DFT results

Q: What does r2SCAN+rVV10 give for RaAc2MnS5 (space group #140)?
A: The Ra-site Vzz is -8.08 ×10²¹ V/m², the quadrupole asymmetry parameter for radium is 0.00, the Mn-site Vzz is -3.29 ×10²¹ V/m², the quadrupole asymmetry parameter for manganese is 0.00, the magnitude of the Mn quadrupole coupling constant is 26.3 MHz and the highest nuclear quadrupole resonance frequency of manganese is 7.88 MHz.